Simulation summary

K2Li2SeTe (P4mm), +2.4% uniaxial strain along [110] | r2SCAN+D3(BJ) | mean atomic volume: 26.7 Å^3/atom
Co$_{2}$PtNiAl$_{2}$ (P4mm, no. 99) | r2SCAN | mean atomic volume: 12.0 Å^3/atom
InO (I4/mmm, no. 139), under biaxial strain of +2% in the (001) plane | LDA | mean atomic volume: 18.1 Å^3/atom
Ra2SeF2 (I4/mmm) | PBEsol+D4+SOC | mean atomic volume: 25.0 Å^3/atom
Sn$_{7}$S$_{5}$SeTe (R3m, no. 160) | PBE0 | mean atomic volume: 27.0 Å^3/atom
Rb$_{3}$BrI$_{2}$ (P$\bar{3}$m1, no. 164), fixed K$_{3}$BrI$_{2}$ cell | HSE06 | calculated minimum vertical band gap: 5.054 eV
Ti2Bi (I4/mmm) | HSE06 (remark: without LO-TO splitting) | highest optical phonon frequency at Γ: 283 cm⁻¹
MgSn$_{2}$Se$_{3}$ (P$\bar{3}$m1, no. 164) | r2SCAN | mean atomic volume: 25.2 Å^3/atom
AgTl$_{4}$AlSe$_{8}$ (P$\bar{4}$2m, no. 111) | PBEsol | stiffness matrix element C44: 16.43 GPa | polycrystalline Poisson's ratio ν (Hill average): 0.298 | longitudinal sound velocity v$_{l}$ (polycrystalline): 2.548 km s⁻¹ | polycrystalline shear wave velocity: 1.368 km s⁻¹ | Debye characteristic temperature from elastic data: 149.4 K
RuAg$_{3}$ (P$\bar{6}$m2, no. 187) | SevenNet-0 (machine-learned potential) | polycrystalline shear modulus in the Voigt-Reuss-Hill approximation: 16.19 GPa | E$_{VRH}$: 46.15 GPa | stiffness matrix element C11: 158.0 GPa | stiffness matrix element C12: 106.9 GPa | stiffness matrix element C13: 75.43 GPa | stiffness matrix element C33: 121.1 GPa
AlYO$_{3}$ (P2$_{1}$/m, no. 11) | r2SCAN+D3(BJ) | enthalpy of formation: -3.08 eV atom⁻¹ [measured: AlYO3 (perovskite, Pnma): formation enthalpy -1813.4 kJ/mol (298 K)]
Hg2Cd4SeTe5 (P3m1) | HSE06 | calculated minimum vertical band gap: 0.718 eV | directionally averaged hole effective mass (harmonic mean): 0.158 m_0